Simulation summary

formula; symmetry; system; method; remark; result
Ti4Pt5Zn; P4/mmm; -; DFT (PBEsol); -; formation energy -0.88 eV per atom
Pb6Se3STe2; C2; -; DFT-LDA; doubtful: it includes the strain energy of another functional's geometry; energy of mixing from Pb3S2Te and Pb3Se2Te in the Immm structure 1.283 meV/atom
Ag4Zn; C2/m; In substituting for Zn, 1 in 7; hybrid DFT (HSE06); -; density of states within about 0.4 eV of the Fermi level 0.230 states/eV per atom
(100) CaPtPdGa2 surface; P4/nmm; 4.1-Å-thick slab; HISS; -; work function 3.78 eV
Pd4PtAg3; Pm; -; PET-OMAD-S (machine-learned potential); -; volume 15.3 Å³ per atom
LaAlPbGe; P3m1; -; DFT (r2SCAN); -; volume 26.9 Å³ per atom
LiBaSb; P6_3/mmc; neutral barium-site vacancy, 24-atom supercell; DFT (PBEsol); -; "mean outward shift of the defect site's first shell of neighbours -0.318 Å; largest shift of a host atom 2.363 Å"
InAl3N2P2; P3m1; -; DFT (PBEsol); -; "lattice constant a 3.503 Å; lattice constant c 12.05 Å; density 3.704 g/cm³; mean distance to the nearest neighbour 2.103 Å; shortest distance between two atoms 1.900 Å"
W2P3; C2/m; -; DFT (r2SCAN); -; density of states within about 0.2 eV of the Fermi level 0.302 states/eV per atom
pyrite-type PbO2; Pa-3; manganese dopant on a lead site, substitution level 1/8; DFT (PBEsol); -; substitution energy -1.51 eV
(110) AgInSn2 surface; P4/mmm; 7.0-Å-thick slab; optB88-vdW; -; density of states within about 0.2 eV of the Fermi level 0.376 states/eV per atom
Nb8Co; I4/mmm; (100) surface, 14.4 Å film; HISS; doubtful; work function 3.73 eV
Nb2TiVO8; Imm2; -; DFT (PBEsol); -; "longitudinal speed of sound in a polycrystal 8.091 km/s; transverse speed of sound in a polycrystal 4.279 km/s; elastic Debye temperature 641.2 K"
AgRhGeS4; Imma; neutral germanium-site vacancy, 28 atoms per supercell, pure elements as reference; PET-OMat-S+D3(BJ) (machine-learned potential); -; formation energy 4.25 eV
IrWO5; Amm2; fluorine dopant on an oxygen site (next to 2 Ir and 1 W), substitution level 1/20; DFT (PBEsol); -; substitution energy 0.25 eV
zinc-blende ZnTe; -; cadmium dopant on a zinc site, 6.25% Cd doping; hybrid DFT (HSE06); -; "lattice constant a 6.171 Å; mean distance from the doped site to its 4 nearest neighbours 2.805 Å; change in volume per atom 1.254 %"
In6NP3As2; Cm; -; DFT (r2SCAN); -; "lattice constant a 15.26 Å; lattice constant b 4.113 Å; lattice constant c 9.802 Å"
PdAu; C2/m; neutral antisite gold on the palladium sublattice, supercell of 36 atoms, under gold-rich conditions; PET-OMat-S (machine-learned potential); -; formation energy -0.26 eV
Sr4BiTe2Br; I4/mmm; -; DFT (r2SCAN); -; volume 37.5 Å³ per atom
InGaAl3Sb5; P1; thallium dopant on an aluminum site (site 3 of 3), substitution level 1/9; MACE-MPA-0 (machine-learned potential); -; substitution energy 0.66 eV
(110) Ba2MgSeO6 surface; Fm-3m; 8.4-Å-thick slab; DFT (PBEsol); -; ionization potential 5.52 eV
Hf3C2Si; P63/mmc; neutral Si vacancy, 36-atom cell, from the pure elements; DFT (r2SCAN); -; formation energy 2.07 eV
TaNbIrAl3; P6_3mc; -; PET-OMat-S (machine-learned potential); -; formation energy -0.58 eV per atom
RuCuAl3; I4mm; -; MACE-MPA-0 (machine-learned potential); without LO-TO splitting; highest zone-center phonon frequency 386 cm⁻¹
(11-20) CoPdNi2 surface; R3m; 3.8-Å-thick slab; hybrid DFT (HSE06); doubtful: it includes the strain energy of another functional's geometry; surface energy 1.44 J/m²
Cs2RuCl5Br; I4mm; neutral Br vacancy, 36-atom cell; DFT (PBEsol); -; "density of states within about 0.4 eV of the Fermi level 0.490 states/eV per atom; spin polarisation near the Fermi level -85.92 %; net spin moment of the cell 7 μB; largest spin moment on one atom 1.089 μB"
ZrPtSe2Te2; Cm; isolated sheet, 2-layer; DFT (r2SCAN); doubtful; ionization potential 5.08 eV
AuCu4Mg2Zn2; Imm2; -; DFT (r2SCAN); -; "density 8.259 g/cm³; mean distance to the nearest neighbour 2.596 Å; lattice constant a 3.773 Å; lattice constant b 8.222 Å; lattice constant c 8.173 Å; mean distance from Zn to its 12 nearest neighbours 2.718 Å"
Mo3PtSe4Te4; R3m; -; DFT (r2SCAN); -; "density 7.572 g/cm³; mean distance to the nearest neighbour 2.575 Å; lattice constant a 7.290 Å; lattice constant c 18.72 Å; mean distance from Se to its 3 nearest neighbours 2.501 Å"
HfZr2NbS8; C2/m; -; DFT-LDA; -; density of states within about 0.4 eV of the Fermi level 0.305 states/eV per atom
W2Co3Ni3; R32; -; EAM (force field); -; volume 12.6 Å³ per atom
Cd4Hg2MgZnTe8; P1; -; hybrid DFT (HSE06); -; formation energy -0.56 eV per atom